Ag3Cu2NiSn2 (R3m), at 12 GPa / GGA-PBEsol / density of states within about 0.2 eV of the Fermi energy 0.298 states/eV per atom
intermetallic YTiZrIr2 (I-4m2) / TM / density of states within about 0.2 eV of the Fermi energy 0.887 states/eV per atom
Cu2Te (dicopper telluride) (Cmcm), +2% equibiaxial strain in (010) / DFT-LDA / density of states within about 0.2 eV of the Fermi energy 0.412 states/eV per atom
hafnium zirconium sulfide HfZrS3 (C2/m), uniaxial strain ∥ [100]: +2.4%, transverse dimensions constant / GGA-PBEsol / density of states within about 0.2 eV of the Fermi energy 0.442 states/eV per atom / strain-induced change in total energy 5.464 meV/atom / σ (uniaxial, tension positive) 3.722 GPa
Ce3Ni2B2N3 (I4/mmm), -1% equibiaxial strain in (001) / GGA-PBEsol / density of states within about 0.2 eV of the Fermi energy 1.001 states/eV per atom / strain-induced change in total energy 2.712 meV/atom / mean in-plane stress σ_∥ (positive = tensile) -3.883 GPa
Sc5Ag4Zn (P4/mmm), -4.5% uniaxial strain along [110] / HSE06 hybrid DFT / density of states within about 0.2 eV of the Fermi energy 0.558 states/eV per atom / σ (uniaxial, tension positive) -4.345 GPa
barium manganese oxide BaMn3O4 (Cmmm), at the lattice parameters of BaCu3O4 / GGA-PBEsol / density of states within about 0.2 eV of the Fermi energy 0.462 states/eV per atom / spin polarization near the Fermi level -45.56 % / maximum atom-resolved spin moment 3.376 Bohr magnetons
ordered Mg0.25Zn0.75Pt (I4/mmm) / r2SCAN meta-GGA / density of states within about 0.2 eV of the Fermi energy 0.215 states/eV per atom
intermetallic VFe2Pt2 (C2/m) / r²SCAN-L (remark: doubtful) / density of states within about 0.2 eV of the Fermi energy 0.825 states/eV per atom / spin polarization near the Fermi level -21.32 % / maximum atom-resolved spin moment 2.731 Bohr magnetons
intermetallic Pt2PdNi3 (P3m1) / HSE06 hybrid DFT / density of states within about 0.2 eV of the Fermi energy 0.319 states/eV per atom / spin polarization near the Fermi level -22.30 % / maximum atom-resolved spin moment 1.383 Bohr magnetons
YVNi4 (F-43m) / rMS-RPBEl (remark: not the ground state) / density of states within about 0.2 eV of the Fermi energy 0.935 states/eV per atom / spin polarization near the Fermi level 31.00 % / maximum atom-resolved spin moment 2.330 Bohr magnetons
intermetallic Sc2Ir2Zn (Immm), at the lattice parameters of Sc2Co2Zn / DFT-LDA / density of states within about 0.2 eV of the Fermi energy 0.573 states/eV per atom
Sc4AsTe4 (C2/m) / HSEsol / density of states within about 0.2 eV of the Fermi energy 0.249 states/eV per atom
La4PtPS2 (P2/m) / DFT-LDA / density of states within about 0.2 eV of the Fermi energy 0.709 states/eV per atom
TiHf2TaSi4 (Pmmm), +1.5% uniaxial strain along [100] / r²SCAN+rVV10 / density of states within about 0.2 eV of the Fermi energy 0.487 states/eV per atom
MoO3 (molybdic oxide) (P6/mmm) / PBEsol+SOC / density of states within about 0.2 eV of the Fermi energy 0.172 states/eV per atom / avg. Fermi velocity v_F 6.243 10⁵ m/s